First-principles data

formula, symmetry, system, functional, remark, result
BaSrMgWO₆, No. 216, -, WC, -, calculated E_gap 2.8 eV
ZrAu₆Al, No. 123, -, DFT (r2SCAN), -, calculated E_gap 0.0 eV
CaAgZn₂, No. 160, -, hybrid DFT (HSE06), -, volume per atom 22 Å³/atom
ordered Mg₀.₅Hg₀.₅S, No. 156, +0.75% [1-100] uniaxial strain, DFT (r2SCAN), -, ΔE vs. the undeformed cell 0.210 meV per atom; applied uniaxial stress (σ > 0 for tension) 0.369 GPa
SrNiBr6, R-3m, -, DFT (PBEsol), without LO-TO splitting, highest Γ-point phonon frequency 260 cm⁻¹
Hg3SbI3, Pm, -, hybrid DFT (HSE06), -, volume per atom 42 Å³/atom
Al3PAsSb, Cm, -, DFT-LDA, -, volume per atom 23 Å³/atom
Fe₂CoIr₆, No. 162, +1.5% isotropic strain within the (0001) plane, DFT (PBEsol), -, out-of-plane strain normal to (0001) -0.744 %
Ca₂GaGe, No. 38, -, DFT (r2SCAN), -, electronic DOS in a window of about ±0.2 eV centered on the Fermi energy 0.269 states/eV per atom; mean magnitude of the group velocity on the Fermi surface 4.752 10⁵ m/s; unscreened plasma energy averaged over polarisation directions 2.600 eV; ρ × λ (directional average) 38.18 10⁻¹⁶ Ω m²
BaRh₂Sn, No. 166, -, AM05, -, softest optical mode frequency at q = 0 (negative if unstable) 57.40 cm⁻¹
MgPbSeS, No. 109, constrained to the MgCdSeS lattice, DFT (r2SCAN), -, average distance from each atom to its closest neighbor 2.568 angstrom; average distance from the Pb site to its 6 nearest neighbors 2.813 angstrom
Rb₂Cd₂OSe₂, No. 12, -, DFT (r2SCAN), -, hole eff. mass (directional harmonic avg.) 0.670 m0
KLi₅F₆, No. 12, -, DFT (r2SCAN), -, volume per atom 10 Å³/atom
ordered Rb₀.₅Li₀.₅O₃, No. 12, -, hybrid DFT (HSE06), without LO-TO splitting, highest Γ-point phonon frequency 1404 cm⁻¹
Ga₃AlN₃As, No. 156, -, hybrid DFT (HSE06), without LO-TO splitting, highest Γ-point phonon frequency 740 cm⁻¹
Al₂SiTe, No. 122, -, AM05, -, calculated E_gap 1.0 eV